Computed values

Crystal; Symmetry; Method; Mean distance from the Si site to its first shell of neighbours [Å]
MgZnSi2O6; Cm; r2SCAN; 1.761
Ni3PdSi4; Pm, monoclinic; PBEsol; 2.414